According to DFT-HSE06, a neutral In vacancy in Ga3InAsSb3 (No. 8) (vs. pure elements, 32 atoms/cell) (remark: doubtful: it includes the strain energy of another functional's geometry) has a formation energy E_f of 0.60 eV.

According to MGGAC, Fe5Al6 (Immm) has a magnetic moment per atom of 0.72 Bohr magnetons per atom.

According to r2SCAN+SOC, a substitutional N impurity at the C site (next to 3 Hf and 1 Ta) in TaHfSi2C4 (No. 156) (25% N-doped) has a density of states within about 0.4 eV of the Fermi energy of 0.227 states/eV per atom.

At the DFT-r2SCAN level, Rh6Ca2B (No. 225) shows a length of lattice vector a of 8.137 angstrom, a ρ_calc of 8.734 g/cm³, a mean NN distance of 2.277 angstrom and a minimum interatomic distance of 2.105 angstrom.